Calculated properties

VASP (mBJ) run on layer of wurtzite-phase BP 9 micrometres thick containing 2 × 10¹⁵ dopants per cubic centimetre finished: reverse breakdown voltage = 705 V, critical breakdown field = 0.965 MV/cm, field required for an electron-initiated impact ionization coefficient of 10⁴/cm = 1.18 MV/cm, electron drift velocity v_n at electrical breakdown = 0.991 10⁷ cm/s
PBE bands corrected to HSE06 with PBE electron-phonon scattering, in energy-diffusion and device equations run on 20-µm-thick 2H-AlGaN2 drift layer doped to 1.2 × 10¹⁶ cm⁻³ finished: reverse breakdown voltage = 2720 V, critical breakdown field = 3.68 MV/cm
VASP (mBJ) run on 20 µm, 2×10¹⁵ cm⁻³ doped 3C-GaN drift region finished: reverse breakdown voltage = 2860 V, electron drift velocity v_n at electrical breakdown = 1.05 10⁷ cm/s, threshold energy for hole-initiated impact ionization = 4.04 eV